Computed values

1. Ba2VO4 in P21/c: r²SCAN+U field gradient Vzz (V) -4.74 ×10²¹ V/m², field gradient's asymmetry (V) 0.33, quadrupole coupling size (V) 5.96 MHz, highest NQR line (V) 1.26 MHz
2. Bi2FeHf3Sc3 in P-62m: r2SCAN nearest neighbours (Hf–Fe) 2.63 Å, nearest neighbours (Sc–Fe) 3.00 Å, nearest neighbours (Hf–Bi) 3.08 Å
3. V2MoO8 in Cm: r²SCAN+rVV10 electron effective mass 1.50 m_e
4. NpB3F12 in P63/m: r²SCAN shifted to the HSE06 gap onset of direct absorption at 1 per μm 4.25 eV, computed onset above band gap 0.00 eV, onset of direct absorption at 10 per μm 7.53 eV, direct absorption at 589 nm 0.00 per μm, efficiency of an ideal solar cell 0.5 μm thick by direct absorption 0.0 %
5. CoTh2Si2 in C2/m: r2SCAN mean Bader charge (Th) 1.51 e, mean Bader charge (Co) -0.88 e, mean Bader charge (Si) -1.07 e
6. AgMgEr in P-62m: r2SCAN unscreened plasma energy of free electrons 4.03 eV, least unscreened plasma energy over polarisations 3.38 eV, plasmonic quality −ε1/ε2 at 633 nm 0.71, sunlight absorbed by an opaque piece 32 %, daylight through a 10 nm film 29 %, mean interband ε2 from 800 to 2500 nm 38
7. SrCaAu2 in P4/mmm: r2SCAN states at the Fermi level 0.66 per eV per atom
8. PaLiNa2S4 in P2/m: r²SCAN shifted to the HSE06 gap refractive index at 589 nm (at 48° from c) 2.22, refractive index at 589 nm (along b) 2.43, refractive index at 589 nm (at 30° from a) 2.51
9. K2V(CO3)(PO4) in P21/m: r²SCAN+U volume 15.0 Å³/atom
10. PdRhHf2 in C2/m: r2SCAN mean interband ε2 from 800 to 2500 nm 36
11. Eu(BH4)2 in Pbcn: r2SCAN mean Bader charge (Eu) 1.60 e, mean Bader charge (B) 1.77 e, mean Bader charge (H) -0.64 e
12. NiBiO3 in P21/m: r²SCAN+U gap slope with pressure -0.8 meV/GPa, computed gap slope with log volume 0.13 eV, computed least direct gap slope with log volume 0.12 eV, log moment slope with log volume 0.13, hydrostatic bulk modulus 149 GPa
13. Zn3AuRh2Zr3 in P-62m: r2SCAN absorption of a small sphere in water (400 to 700 nm) 14 μm²/μm³, absorption of a small sphere in water (700 to 1350 nm) 5.6 μm²/μm³
14. TmCaCsCl6 in P312: r²SCAN+rVV10 distance to the next valence band 0.00 eV
15. RhLa2Se in R-3m: r²SCAN+rVV10 mean interband ε2 from 800 to 2500 nm 7.2
16. Ti5Ge3C in P63/mcm: r2SCAN mean Bader charge (Ti) 1.32 e, mean Bader charge (Ge) -1.60 e, mean Bader charge (C) -1.83 e
17. LiK3Rb2I6 in C2/m: r²SCAN+rVV10 computed least direct gap with spin-orbit coupling 4.07 eV
18. PdBa3As2 in Pnma: r²SCAN+SOC r2SCAN gap with the coupling 0.45 eV
19. LaCoNiAs2 in P4/nmm: r2SCAN states at the Fermi level 0.57 per eV per atom
20. FeOCl in Pmmn: r2SCAN mean spins with what they induce (Fe) 4.77 μB
21. InYNa2Br6 in R3: r²SCAN+rVV10 shifted to the HSE06 gap refractive index at 589 nm (across c) 1.96, refractive index at 589 nm (along c) 1.95
22. PuBa2S6 in P42/nmc: r²SCAN+rVV10 nearest neighbours (S–S) 2.07 Å, nearest neighbours (Pu–S) 2.73 Å, nearest neighbours (Ba–S) 3.23 Å
23. Cr3Sc2Si4 in P41212: r2SCAN states at the Fermi level 0.20 per eV per atom
24. Sc2LiSbO6 in R3, Mössbauer signal from 121Sb nuclei: r2SCAN isomer shift against InSb (Sb) 8.00 mm/s, quadrupole coupling (Sb) -0.51 mm/s, field gradient Vzz (Sb) 1.16 ×10²¹ V/m², field gradient's asymmetry (Sb) 0.00
25. Ni2YLa in Pmc21: r2SCAN bulk modulus 70 GPa
26. Pt2Cu5B in Pbam: r2SCAN colour CIELAB (L*) 82, colour CIELAB (a*) 0.00, colour CIELAB (b*) 6, colour CIELAB (C*) 6
27. CsMgAlH6 in Imma: r2SCAN field gradient Vzz (Cs) 0.96 ×10²¹ V/m², field gradient's asymmetry (Cs) 0.20, quadrupole coupling size (Cs) 0.079 MHz, highest NQR line (Cs) 0.017 MHz, field gradient Vzz (Mg) -1.31 ×10²¹ V/m², field gradient's asymmetry (Mg) 0.10
28. C2H14N2O6P2 in P21/c: r²SCAN+rVV10 distance to the next valence band 0.00 eV
29. CdBrCl in R3m: r²SCAN+rVV10 distance to the next valence band 0.00 eV
30. monazite TbPO4: r2SCAN elastic constant (C46) -13.6 GPa
31. PtTaGe in Pnma: r2SCAN interband ε2 (3 eV) 16, interband ε2 (5 eV) 12
32. BiCsGeS4 in P21/c: r²SCAN+rVV10 distance to the next valence band 0.00 eV